According to HISS, a 2D slab of ZnSnSSe (remark: doubtful) has an ionization energy of 6.46 eV.